First-principles data

Within r2SCAN, an YSi contact on Si(110), with Se segregated at the interface is found to have an interface energy per unit area of 0.52 J m⁻². the NbN(100) (Fm3̄m)/MoS₂(0001) (P6₃/mmc) interface was studied in r2SCAN+rVV10, where its shortest interfacial contact distance equals 2.68 Å and its interfacial dipole shift equals -1.41 eV. crystalline MoRe on amorphous ZrO2 with 7 O/nm² between them was studied in r2SCAN (remark: a learned potential made the glass), where its Φm,vac (separated metal slab) equals 5.654 eV and its work per unit area to separate the interface without relaxation equals 2.754 J m⁻². Within r2SCAN+rVV10, the ZrO₂(110) (Pca2₁)/CdCN₂(011̄2) (R3̄m) interface is found to have a work of separation per unit area of 1.65 J m⁻², a shortest interfacial contact distance of 2.25 Å and an interfacial dipole shift of -0.01 eV. Within dielectric-dependent PBE0, amorphous Y0.7B0.3O1.5 on GaN (remark: a learned potential made the glass) is found to have a calculated gate dielectric bandgap of 6.492 eV. Within r2SCAN+rVV10, the TiAl(001) (P4/mmm)/Ti₃AlC(100) (Pm3̄m) interface is found to have a work of separation per unit area of 4.02 J m⁻², a shortest interfacial contact distance of 2.05 Å and a contact potential Vc of 0.33 eV. Zn substituting for Ga at the TiN(111)/GaN(101̄0) interface (sheet concentration of 3.03×10¹⁴ atoms/cm²) was studied in r2SCAN (remark: a lone dopant may differ; an idealized interface; this method failed its lab check on Si and Ge), where its electron Schottky barrier height shift, doped minus undoped equals 0.65 eV. AgTaO3/BiGaO3 on SrTiO3(001) was studied in a dielectric-dependent hybrid + SOC, where its Ev(AgTaO₃) - Ev(BiGaO₃) equals -0.209 eV, its calculated band gap of AgTaO₃ equals 3.285 eV and its calculated band gap of BiGaO₃ equals 3.188 eV. Within r2SCAN+rVV10 with HSE06 band edges, the 2D heterostructure MoSSe/HfSe₂ (remark: this method failed a lab check: barrier for holes) is found to have an Ev(HfSe₂) - Ev(MoSSe) of -0.269 eV. the TaP(101) (I4₁md)/HfSiO₄(100) (I4₁/amd) interface was studied in r2SCAN+rVV10 (remark: this method failed a lab check: work of separation), where its work of separation per unit area equals 1.55 J m⁻². a Be contact on ZnTe(110) was studied in r2SCAN with HSE06 band edges (remark: this method failed a lab check: a barrier's change between two contacts on one III–V crystal; this method failed a lab check: a barrier's change between two nitrides or other such compounds on Si or Ge), where its n-type SBH equals 0.74 eV and its p-type SBH equals 1.22 eV. the As₂Se₃(010) (P2₁/c)/PbSe(110) (Fm3̄m) interface was studied in r2SCAN+rVV10, where its work of separation per unit area equals 0.38 J m⁻², its shortest interfacial contact distance equals 3.41 Å and its interfacial dipole shift equals -0.18 eV. Within HSE06 + SOC, InAs0.375P0.625/InAs0.5P0.5 on InAs0.5P0.5(001) is found to have an Ec(InAs₀.₅P₀.₅) - Ec(InAs₀.₃₇₅P₀.₆₂₅) of -0.053 eV, an Ev(InAs₀.₃₇₅P₀.₆₂₅) - Ev(InAs₀.₅P₀.₅) of -0.037 eV, a calculated band gap of InAs₀.₃₇₅P₀.₆₂₅ of 0.903 eV and a calculated band gap of InAs₀.₅P₀.₅ of 0.814 eV. Within r2SCAN+rVV10, I41/a CaZnF4(001) on R-3m Sb2Te3(0001) is found to have a work of separation per unit area of 0.25 J m⁻², a shortest interfacial contact distance of 3.22 Å and an interfacial dipole shift of 0.25 eV. Within r2SCAN, a Pd₅In₃ contact on InP(100) is found to have an interface energy per unit area of 0.75 J m⁻². In in place of Si at the interface of NiSi2(001) on Si(001) (1.69×10¹⁴ per cm²) was studied in HSE06 (remark: an idealized interface; the same calculation in r2SCAN failed its lab check), where its Schottky barrier height for electrons equals 0.28 eV and its Schottky barrier height for holes equals 0.87 eV.